DFT results

Within HISS, Al on C's site in C in Fd-3m (net spin 1 μB at charge 0 and 0 μB at charge -1) (remark: such values missed their lab check) is found to have a vertical photoluminescence energy for electron capture at charge 0 of 4.61 eV, an optical ionization energy (vertical) for electron detrapping from charge -1 of 5.20 eV, a vertical PL energy, valence band hole captured by the defect at q = -1 of 0.82 eV and a vertical valence-band-to-defect transition energy, initial charge 0 of 1.41 eV.
Zn(i) in diamond-cubic germanium in #227 (overall spin moment 0 μB when the defect charge is +2, 1 μB when it is +1) was studied in HISS (remark: such values missed their lab check), where its vertical photoluminescence energy for electron capture at charge +2 equals 0.80 eV, its optical ionization energy (vertical) for electron detrapping from charge +1 equals 0.83 eV, its vertical PL energy, valence band hole captured by the defect at q = +1 equals 0.23 eV and its vertical valence-band-to-defect transition energy, initial charge +2 equals 0.26 eV.
The V(O)–V(O) pair in zincite (zinc monoxide) (overall spin moment 1 μB when the defect charge is +1, 0 μB when it is 0) was studied in HISS (remark: one charge is never the lowest (negative U); the pair isn't bound at some charges; such values missed their lab check), where its vertical photoluminescence energy for electron capture at charge +1 equals 0.10 eV, its optical ionization energy (vertical) for electron detrapping from charge 0 equals 2.28 eV, its vertical PL energy, valence band hole captured by the defect at q = 0 equals 1.18 eV and its vertical valence-band-to-defect transition energy, initial charge +1 equals 3.36 eV.
Within DD-r²SCAN, V(P) in cubic indium monophosphide in #216 (overall spin moment 1 μB when the defect charge is 0, 0 μB when it is -1) (remark: one charge is never the lowest (negative U); such values missed their lab check) is found to have a vertical photoluminescence energy for electron capture at charge 0 of 0.08 eV, an optical ionization energy (vertical) for electron detrapping from charge -1 of 0.88 eV, a vertical PL energy, valence band hole captured by the defect at q = -1 of 0.60 eV and a vertical valence-band-to-defect transition energy, initial charge 0 of 1.40 eV.
Li(Zr) in baddeleyite (zirconium(IV) oxide) (overall spin moment 1 μB when the defect charge is 0, 0 μB when it is -1) was studied in HISS (remark: such values missed their lab check), where its vertical photoluminescence energy for electron capture at charge 0 equals 2.32 eV and its optical ionization energy (vertical) for electron detrapping from charge -1 equals 5.75 eV.
Within HSE06, vanadium (V, which isn't a vacancy) on Si's site in α-quartz SiO2 in P3221 (net spin 0 μB at charge +1 and 1 μB at charge 0) (remark: such energies were too low in their lab check) is found to have a vertical photoluminescence energy for electron capture at charge +1 of 3.67 eV, an optical ionization energy (vertical) for electron detrapping from charge 0 of 6.16 eV, a vertical PL energy, valence band hole captured by the defect at q = 0 of 1.66 eV and a vertical valence-band-to-defect transition energy, initial charge +1 of 4.15 eV.
Sn(Hf) in m-hafnium(IV) oxide (overall spin moment 0 μB when the defect charge is 0, 1 μB when it is -1) was studied in DD-r²SCAN (remark: one charge is never the lowest (negative U); the host also self-traps holes; such values missed their lab check), where its vertical PL energy, valence band hole captured by the defect at q = -1 equals 3.90 eV.
Within HSE06, Al(Si) in 4H-carborundum in #186 (hexagonal Si site, spin moment 1 μB in charge state 0 and 0 μB in charge state -1) (remark: such energies were too low in their lab check) is found to have a vertical photoluminescence energy for electron capture at charge 0 of 2.79 eV, an optical ionization energy (vertical) for electron detrapping from charge -1 of 3.11 eV and a vertical valence-band-to-defect transition energy, initial charge 0 of 0.35 eV.
Within HSE06, Ge(N) in alpha-gallium mononitride (overall spin moment 2 μB when the defect charge is +1, 1 μB when it is 0) (remark: such energies were too low in their lab check) is found to have a vertical photoluminescence energy for electron capture at charge +1 of 1.32 eV, an optical ionization energy (vertical) for electron detrapping from charge 0 of 2.40 eV, a vertical PL energy, valence band hole captured by the defect at q = 0 of 0.81 eV and a vertical valence-band-to-defect transition energy, initial charge +1 of 1.89 eV.
Within r2SCAN, V(In) in bixbyite diindium trioxide in #206 (In site with 6 O ligands, mean bond length 2.19 Å, net spin moment 2 μB when the charge is +1 and 1 μB when it is 0) (remark: the same atoms are lower as another defect; such energies were too low in their lab check) is found to have a vertical photoluminescence energy for electron capture at charge +1 of 0.95 eV.
Within HSE06, Al on Si's site in beta-Si3N4 in P63/m (net spin 1 μB at charge 0 and 0 μB at charge -1) (remark: such energies were too low in their lab check) is found to have a vertical photoluminescence energy for electron capture at charge 0 of 4.30 eV and a vertical valence-band-to-defect transition energy, initial charge 0 of 1.46 eV.
Rh(Ga) in monoclinic indium gallium zinc oxide (InGaZnO4) in #10 (ordered cation arrangement, net magnetization 1 μB (q = +1), 2 μB (q = 0)) was studied in HSE06 (remark: such energies were too low in their lab check), where its vertical photoluminescence energy for electron capture at charge +1 equals 0.32 eV, its optical ionization energy (vertical) for electron detrapping from charge 0 equals 2.65 eV, its vertical PL energy, valence band hole captured by the defect at q = 0 equals 0.37 eV and its vertical valence-band-to-defect transition energy, initial charge +1 equals 2.70 eV.
Mg(Ga) in β-gallium sesquioxide in #12 (Ga site with 6 O ligands, mean bond length 2.00 Å, net spin moment 1 μB when the charge is 0 and 0 μB when it is -1) was studied in r2SCAN (remark: this level is far from its measurements; such energies were too low in their lab check), where its vertical photoluminescence energy for electron capture at charge 0 equals 2.34 eV.
Au(Ga) in cubic gallium monophosphide (overall spin moment 3 μB when the defect charge is +1, 2 μB when it is 0) was studied in r2SCAN (remark: the spin is unsure; a lower electronic state was found; one charge would lose its carrier to a band; such energies were too low in their lab check), where its vertical photoluminescence energy for electron capture at charge +1 equals 1.74 eV and its vertical valence-band-to-defect transition energy, initial charge +1 equals 0.11 eV.
H(i) in hafnon (hafnium(IV) silicate) (overall spin moment 1 μB when the defect charge is 0, 0 μB when it is -1) was studied in HISS (remark: one charge is never the lowest (negative U); such values missed their lab check), where its vertical photoluminescence energy for electron capture at charge 0 equals 1.21 eV, its optical ionization energy (vertical) for electron detrapping from charge -1 equals 6.37 eV, its vertical PL energy, valence band hole captured by the defect at q = -1 equals 1.84 eV and its vertical valence-band-to-defect transition energy, initial charge 0 equals 7.00 eV.
Within HISS, the V(Si)–B(Si) pair in diamond cubic elemental silicon in #227 (overall spin moment 0 μB when the defect charge is +1, 1 μB when it is 0) (remark: such values missed their lab check) is found to have a vertical photoluminescence energy for electron capture at charge +1 of 0.95 eV, an optical ionization energy (vertical) for electron detrapping from charge 0 of 1.27 eV, a vertical PL energy, valence band hole captured by the defect at q = 0 of 0.15 eV and a vertical valence-band-to-defect transition energy, initial charge +1 of 0.47 eV.
Within HISS, Ru(Al) in sapphire (aluminum(III) oxide) (overall spin moment 1 μB when the defect charge is 0, 0 μB when it is -1) (remark: such values missed their lab check) is found to have a vertical photoluminescence energy for electron capture at charge 0 of 3.39 eV, an optical ionization energy (vertical) for electron detrapping from charge -1 of 5.66 eV, a vertical PL energy, valence band hole captured by the defect at q = -1 of 3.78 eV and a vertical valence-band-to-defect transition energy, initial charge 0 of 6.06 eV.
P on Ga's site in zinc-blende GaAs in F-43m (net spin 0 μB at charge +2 and 1 μB at charge +1) was studied in HSE06 (remark: such energies were too low in their lab check), where its vertical photoluminescence energy for electron capture at charge +2 equals 0.44 eV, its optical ionization energy (vertical) for electron detrapping from charge +1 equals 0.82 eV, its vertical PL energy, valence band hole captured by the defect at q = +1 equals 0.53 eV and its vertical valence-band-to-defect transition energy, initial charge +2 equals 0.91 eV.
Within HSE06, V(O) in sinoite (disilicon dinitride oxide) (overall spin moment 0 μB when the defect charge is +2, 1 μB when it is +1) (remark: one charge is never the lowest (negative U); such energies were too low in their lab check) is found to have a vertical photoluminescence energy for electron capture at charge +2 of 2.62 eV and a vertical valence-band-to-defect transition energy, initial charge +2 of 3.98 eV.